Calculated properties

H₁₂Si₁₀₈ model of a-Si:H with 10% H, reaction Si-H + H2S → Si-SH + H2 of one molecule with one Si-H bond, averaged over 3 representative bonds by PBE0-D3(BJ) on r²SCAN+rVV10 geometries (remark: barely checked against measurements; a learned potential made the glass; probably about 0.2 eV too low, to judge by coupled cluster on molecules; at some sites it includes the molecule's move from another atom, where it may react more easily) → Ea (from the molecule's lowest state next to the bond) 1.46 eV
clean r-TiO₂(110), reaction AlMe3 → AlMe2* + Me* (dissociative adsorption), A = 1.15 nm² per surface cell by RPBE//r²SCAN+rVV10 (remark: r2SCAN+rVV10 missed its lab check on barriers; a barrierless path may exist; sensitive to the slab's thickness) → activation energy with respect to the adsorbed reactant 0.58 eV, apparent barrier referenced to separated reactants 0.52 eV